First-principles data

Hf₄B₃C in Pm-3m / DFT-PBEsol (remark: doubtful) / ΔE_mix vs. Fm-3m HfC and Fm-3m HfB 23.89 meV per atom